{"compound": "NiPt2Zr3", "space_group": "P2_1/m", "method": "DFT-PBEsol", "mean bond length at the Zr site for 11-fold coordination [Å]": 3.005}